KLaHfTiO6 [F-43m, no. 216]; DFT-LDA (remark: doubtful); average electron effective mass: 0.58 m_e
Ge4RuP4 [P1, no. 1], [100] axis strained uniaxially by -0.75%; MVS (remark: doubtful); average electron effective mass: 0.27 m_e
UCdO4 [R-3m, no. 166], +4.5% (0001) biaxial strain; HSE06 hybrid DFT (remark: doubtful); average electron effective mass: 3.65 m_e
SnSi5 [P2/c, no. 13]; OFR2; average electron effective mass: 0.28 m_e
hafnon (HfSiO4), [001] axis strained uniaxially by -1%; GAM (remark: doubtful); average electron effective mass: 3.59 m_e
Pb4CdS2Se3 [R-3m, no. 166]; r2SCAN meta-GGA; average electron effective mass: 0.17 m_e
InGaO3 [Cmc2_1, no. 36]; rev-vdW-DF2; average electron effective mass: 0.21 m_e
C7H3ClN2O2 [P-1], at 6 GPa; DFT-LDA; average electron effective mass: 3.59 m_e
HfSn2S5Se [Cm, no. 8], external pressure of 1 GPa; DFT-LDA; average electron effective mass: 0.93 m_e
Bi2InS4I [C2/m], +3% biaxial strain in the (001) plane; r2SCAN meta-GGA; average electron effective mass: 0.39 m_e
ordered Rb0.5Na0.5BiTi2O6 [Amm2, no. 38]; r2SCAN meta-GGA (remark: doubtful: two programs disagree under PBEsol); average electron effective mass: 1.09 m_e
K2BaSnI6 [R3, no. 146]; r2SCAN meta-GGA; average electron effective mass: 0.90 m_e